DFT results

PET-OMat-S (machine-learned potential) predicts that FeTaSe4 [Cmmm] (remark: not the ground state; without LO-TO splitting) has a top zone-centre optical mode of 258 cm^-1.
PBE predicts that WAlN2 [P3m1] (+3% biaxial strain in the (0001) plane) has a calculated band gap of 0.00 eV.
GLLB-SC predicts that Ca3AsPO8 [R3m] has an electron effective mass of 0.59 m0.
PBE predicts that FeMn2PtNi4 [P4mm] has a density ρ of 9.959 g/cm3, a mean distance to the closest neighbouring atom of 2.520 Å, a lattice parameter a of 3.719 Å, a c lattice constant of 7.179 Å and a Mn-site bond length averaged over the 12 nearest neighbours of 2.635 Å.